DFT results

SOGGA run on CaCu7O12 in Im-3, neutral point defect N_i, 40-atom supercell, referenced to the pure elements (remark: doubtful: it includes the strain energy of another functional's geometry) finished: formation energy = 1.46 eV
DFT-r2SCAN run on HfSnGe2O8 in Imm2, neutral point defect H_i, 36-atom supercell, referenced to the pure elements finished: formation energy = 1.41 eV
SG4 run on NbW5Mo2 in I4/mmm, neutral point defect Nb_Mo, 32-atom supercell, referenced to the pure elements (remark: doubtful: it includes the strain energy of another functional's geometry) finished: formation energy = -0.24 eV
DFT-PBEsol run on Sc4Ir3Ag in R-3m, neutral point defect Ag_Ir (14-fold site), 32-atom supercell, referenced to the pure elements finished: formation energy = 1.40 eV
r²SCAN+SOC run on LaRu2SiAs in I4mm, neutral point defect V_Ru, 25-atom supercell, referenced to the pure elements (remark: doubtful: it includes the strain energy of another functional's geometry) finished: formation energy = 1.76 eV
DFT-r2SCAN run on Ru5Rh4Pt in Pm, neutral Ru-on-Rh antisite (next to 2 Pt, 4 Rh and 6 Ru), 40-atom cell, from the pure elements finished: formation energy = -0.10 eV
r²SCAN+D3(BJ) run on Ga7AlSe5S3 in P3m1, neutral point defect V_Se (site 1 of 5), 48-atom supercell, referenced to the pure elements finished: formation energy = 3.56 eV
DFT-PBEsol run on HfTiN2 in R-3m, neutral point defect Hf_Ti, 28-atom supercell, referenced to the pure elements finished: formation energy = 0.13 eV
MACE-MPA-0 (machine-learned potential) run on Cd4Hg2Se5Te in Cm, neutral point defect V_Hg (next to 3 Se and 1 Te), 36-atom supercell, referenced to the pure elements finished: formation energy = 0.96 eV
MS-B86bl run on BaFeRhAs2 in I-4m2, neutral point defect V_Fe, 25-atom supercell, referenced to the pure elements (remark: doubtful: it includes the strain energy of another functional's geometry) finished: formation energy = 0.57 eV
DFT-r2SCAN run on NbWSi3C5 in P3m1, neutral point defect V_Nb, 40-atom supercell, referenced to the pure elements finished: formation energy = 3.58 eV
SCAN+rVV10 run on La5AgS8 in I-4, neutral point defect V_S (site 2 of 2), 28-atom supercell, referenced to the pure elements (remark: doubtful: it includes the strain energy of another functional's geometry) finished: formation energy = 3.60 eV
DFT (LDA) run on ScCo4Al8 in I4/mmm, neutral point defect Sc_Co, 26-atom supercell, referenced to the pure elements (remark: doubtful: it includes the strain energy of another functional's geometry) finished: formation energy = 1.49 eV
DFT-HSE06 run on Pt3Ag in P-6m2, neutral point defect C_i, supercell of 36 atoms, under platinum-rich conditions (remark: doubtful: it includes the strain energy of another functional's geometry) finished: formation energy = 1.18 eV
DFT-HSE06 run on Cd3HgZn2Te6 in Pm, neutral point defect V_Te (next to 2 Cd, 1 Hg and 1 Zn), 24-atom supercell, referenced to the pure elements (remark: doubtful: it includes the strain energy of another functional's geometry) finished: formation energy = 2.18 eV
r²SCAN+D4 run on Zn2InAl3O8 in R-3m, neutral point defect Zn_Al, 28-atom supercell, referenced to the pure elements finished: formation energy = 6.07 eV